Computed values

| crystal | case | functional | remark | E_seg^FS (interstitial site in bulk Mo → most stable site on either fracture surface, negative = bound) [eV] |
|---|---|---|---|---|
| O atom at the Σ3 twist boundary on the (110) plane of bcc Mo | 1 solute atom per 0.84 nm² | DFT-r2SCAN | not checked against measurements | -4.10 |